First-principles data

Ca2AlF8 (space group C2/m) by HSE06 => calculated band-gap energy 0.00 eV
monoclinic Pb3SnSe2Te2 (space group Cm), (010) face, film 6.6 angstroms in thickness by HSE06 => calculated band-gap energy 0.88 eV
monoclinic K2HOBr (space group P2_1/m), (100) face, film 6.3 angstroms in thickness by HSE06 => calculated band-gap energy 4.65 eV
rhombohedral LaOH (space group R-3m), (11-20) face, film 6.0 angstroms in thickness by r2SCAN => calculated band-gap energy 2.90 eV
tetragonal Rh3Cu4 (space group I4/mmm), (110) face, film 9.4 angstroms in thickness by r2SCAN => calculated band-gap energy 0.00 eV
hexagonal Nb2V3Fe (space group P6_3/mmc), (10-10) face, film 8.6 angstroms in thickness by HSE06 => calculated band-gap energy 0.00 eV
hexagonal Mg4IrPdIn2 (space group P-6m2), (11-20) face, film 11.5 angstroms in thickness by HSE06 => calculated band-gap energy 0.00 eV
rhombohedral PbSnTe2 (space group R-3m), (11-20) face, film 11.2 angstroms in thickness by HSE06 => calculated band-gap energy 0.34 eV
RbBaHgBi (space group F-43m) by HSE03 => calculated band-gap energy 0.96 eV
CaTlI3 (space group P21/m), sheet, 4 layers by vdW-DF-cx => calculated band-gap energy 3.18 eV
hexagonal Ta3Ru3GeSi2 (space group P-62m) by PBEsol => calculated band-gap energy 0.00 eV
monoclinic ordered Hf0.5Zr0.25Ti0.25Se2 (space group P2), two-dimensional crystal, 2 layers thick by HSE06+D3 => calculated band-gap energy 0.82 eV
hexagonal Co3Ni2Ag (space group P-6m2), (11-20) face, film 5.1 angstroms in thickness by HSE06 => calculated band-gap energy 0.00 eV
monoclinic Zr4N5 (space group C2/m), (001) face, film 6.8 angstroms in thickness by HSE06 => calculated band-gap energy 0.00 eV
monoclinic CuGe2P3 (space group Cc) by HSEsol => calculated band-gap energy 0.60 eV; vs measured: CuGe2P3 (phase not stated): band gap = 0.9 eV (298 K)
orthorhombic La3CeCo2Ni2N2 (space group Fmmm) by PBEsol => calculated band-gap energy 0.00 eV
monoclinic Pd2InGa2 (space group Cm) by optPBE-vdW => calculated band-gap energy 0.00 eV
triclinic ordered In0.5Al0.5As0.25Sb0.75 (space group P1), (010) face, film 4.4 angstroms in thickness by HSE06 => calculated band-gap energy 1.95 eV
tetragonal LaTa2Fe3 (space group P4/mmm), (101) face, film 11.6 angstroms in thickness by LDA => calculated band-gap energy 0.00 eV
alpha-Ga2O3 (space group R-3c) by LDA => calculated band-gap energy 2.82 eV; vs measured: band gap = 5.1 eV (α, corundum)
tetragonal Pt4NiAu (space group P4/mmm), (110) face, film 7.8 angstroms in thickness by r2SCAN => calculated band-gap energy 0.00 eV
monoclinic AuAg5Zn6 (space group C2/m), (100) face, film 6.8 angstroms in thickness by HSE06 => calculated band-gap energy 0.00 eV
orthorhombic HfV2P (space group Cmcm), (100) face, film 8.3 angstroms in thickness by HSE06 => calculated band-gap energy 0.00 eV
FeIr2Pt, (100)-oriented film, film thickness ~8 Å by LDA => calculated band-gap energy 0.00 eV